Simulation summary

Ba substituting for Ca in orthorhombic calcium titanium oxide (CaTi<sub>2</sub>O<sub>4</sub>) [Cmcm, no. 63] (16.7% Ba) was studied in r2SCAN meta-GGA, where its a equals 3.115 Å, its lattice parameter b equals 9.737 Å, its unit cell dimension c equals 10.11 Å, its ⟨d<sub>NN</sub>⟩ (dopant site, 6-fold coordination) equals 2.532 Å and its relative change in mean atomic volume equals 2.518 %.
Within DFT (PBEsol), the cubic intermetallic CoFe (110) surface [Pm-3m, no. 221] (7.9 Å film) is found to have a net spin moment of 2.21 μ_B/atom.
Within HISS, Pt substituting for Ti in rhombohedral intermetallic Ti<sub>3</sub>Ni<sub>4</sub> [R-3, no. 148] (1 in 12) is found to have a N(E) within ~0.4 eV of E<sub>F</sub> of 0.467 states/eV per atom.
the tetragonal intermetallic CaZr<sub>4</sub>Zn<sub>5</sub> (101) surface [P4/mmm, no. 123] (13.2 Å film) was studied in AM05 (remark: doubtful: it includes the strain energy of another functional's geometry), where its surface energy σ equals 1.94 J/m^2.
Mo substituting for Re in Li5ReN4 [Pmmn] (1 in 4) was studied in optB88-vdW, where its M<sub>tot</sub> per cell equals 1 μ_B and its highest spin moment of any atom equals 0.348 μ_B.
Ca2Cu4Zn3Al [P-4m2] was studied in DFT (PBEsol), where its N(E) within ~0.4 eV of E<sub>F</sub> equals 0.434 states/eV per atom.
A neutral C vacancy (site 2 of 2) in triclinic K<sub>3</sub>ReC<sub>4</sub>N<sub>4</sub>O<sub>2</sub> [P-1, no. 2] (28-atom cell) was studied in AM05, where its theoretical maximum bandgap in the neighbourhood of the Fermi energy equals 2.420 eV and its theoretical electronic gap between occupied and empty levels equals 2.420 eV.
Within r2SCAN meta-GGA, the (010) surface of Nb3Pd [Cmmm] (4.4 Å film) is found to have a work function of 4.30 eV.